First-principles data

4H-BaRuO3 in P63/mmc, Bi substituting for Ru, 1 in 8 by DFT-LDA (remark: doubtful: it includes the strain energy of another functional's geometry) → substitution energy E_sub 1.6 eV